Simulation summary

ωB97M-V/C-PCM//B3LYP-D4 gives the aqueous oxidation of the Ge-Si bond of Ge(SiH3)(OH)2-SiH3 (a cluster model of SiGe) by peracetic acid (3 further explicit waters, etchant at 1 mol/L, multistep oxidation) (remark: this method missed its lab check; the change with temperature is unreliable; ωB97M-V's barriers for Ge and SiGe are far above those from measured etch rates) a log10 k (Eyring, per bond, k in s⁻¹, 80 °C, 1 M etchant) of -0.6.
HSE06 on r2SCAN geometries predicts that an O atom (bonded to 2 In, 1 Ga and 1 Zn; 3.48 Å from the defect) at an O vacancy holding one H (charge +1; as H on metal; the missing O was bonded to 2 Ga and 1 Zn; nearest metals Ga at 1.8 Å, Ga at 2.0 Å, Zn at 2.7 Å, Zn at 2.9 Å and Zn at 3.2 Å) in InGaZnO4 (amorphous, quench rate = 3 K/ps) (remark: such values missed their lab check; a learned potential made the glass; the sign means little, as η is near 1) has a C_Q (e²qQ/h) of ¹⁷O of 2.27 MHz.
HSE06 on r2SCAN+rVV10 geometries predicts that the 180° domain wall on the (31-40) plane in wurtzite LiI (IDB* with kinks 3.5 u.c. apart, migration step = shift of the existing kinks, +3% biaxial strain ⊥ c) (remark: not checked against measurements) has a γ_DW of 16.7 mJ/m² and a Peierls energy barrier for one-step translation of the whole domain wall of 9.9 mJ/m².
r2SCAN+rVV10 gives the reaction S-S + HF → S-F + H-S of one molecule with one S-S bond in amorphous GeS2 (at one 2.05 Å bond picked as typical, with the attacked S bonded to 1 S and 1 Ge, and the leaving S to 2 S at an angle of 107° to the bond, with the molecule beside it, before it reacts) (remark: a learned potential made the glass) a d(S_attacked–S_leaving) of 2.05 Å, an interatomic distance from the attacked S center to the F of the reacting molecule of 4.10 Å, a F–H distance (F from the molecule, H the transferred atom) of 0.95 Å and a distance between the leaving S and the transferred H of 5.20 Å.
PBE0-D3(BJ)//ωB97X-D3(BJ) gives the gas-phase dissociative ionization e⁻ + WCl5(NHMe2) → WCl5⁺ + HNMe2 + 2 e⁻ (remark: not checked against measurements) a thermochemical threshold at 0 K of 9.87 eV.
r2SCAN+rVV10 predicts that the removal of one surface atom as Pt(g) on Pt(111) at zero adsorbate coverage (0.80 nm² supercell) (remark: not checked against measurements; an upper bound; r2SCAN+rVV10's magnetism here may be an artefact) has a removal energy at the easiest site found, with any ligands taken from the surface of 7.40 eV.
LAK + Landauer transport gives the Σ17 (530)[001] symmetric tilt grain boundary in rock-salt TiN (remark: the same calculation in r2SCAN missed its lab check on pure metals' clean boundaries) an area-normalized resistance of 0.891 fΩ m², a mean reflection coefficient for electrons of 52.5 % and an areal Landauer conductance of 0.5893 ×10¹⁵ S/m².
DFT-r2SCAN predicts that nitrogen incorporated in place of oxygen in the amorphous In2O3 network (charge +1, as N bonded to an O, with O bonded to In at 2.15 Å, In at 2.36 Å, In at 2.59 Å, and N bonded to In at 2.12 Å, In at 2.25 Å, In at 2.25 Å) (remark: a learned potential made the glass) has an O–N bond length of 1.530 Å, a largest harmonic vibrational wavenumber with only the defect atoms free to move of 746 cm-1, a Bader effective charge of that O of -0.87 e and a Bader effective charge of that N of -0.88 e.
PBE0-D3(BJ)//ωB97X-D3(BJ) gives gaseous PH(SiH3) (name: hydrido(silyl)phosphorus) (remark: not checked against measurements) an IE_v of 9.49 eV, an adiabatic ionisation energy to the rearranged cation of 7.74 eV, an EA_v of 1.59 eV, an adiabatic electron affinity EA_ad of 1.77 eV and a VDE of the anion of 1.89 eV.
DFT-PBEsol predicts that the band of the rock of NH2 bonded to Si (the 2nd highest in wavenumber of 3 such; one mode per cell) at the reacting site after the step N-H* + Hf(NMe2)4 → N-Hf(NMe2)3* + HNMe2 on β-Si3N4(0001) with 6.0 NH2/nm² and 6.0 NH/nm² (1.5 nm² surface cell) (remark: not checked against measurements; the product may have lower forms; less sure, as it couples to atoms that were held; rough, from few k-points) has an integrated IR absorption intensity per cell, summed over both in-plane polarisations of 0.3 km/mol.
DFT-r2SCAN predicts that solute Ru atoms in niobium nitride (NbN) [P-6m2] (rich limits from the elemental reference phases or the onset of spontaneous vacancy formation, neglecting secondary compound phases) (remark: this method missed its lab check; may not be converged with the cell's size; this route is in doubt) has an activation energy for N-vacancy-mediated diffusion at equilibrium under Nb-rich conditions, referenced to the most stable site of 7.17 eV and an activation energy for N-vacancy-mediated diffusion at equilibrium under N-rich conditions, referenced to the most stable site of 15.14 eV.
PBEsol on r2SCAN+rVV10 geometries gives an M-phase (P21/c) HfO2 (001) film with 6 layers of metal ions and vacuum on both sides (uncovered surfaces, 1×2 periodic cell) (remark: not checked against measurements) a surface energy per unit area (mean of both faces) of 1.6 J/m^2, an E_rel (reference: bulk monoclinic P21/c) of 436.7 meV per cation and an abs. face-to-face vacuum-level offset of 0.00 eV.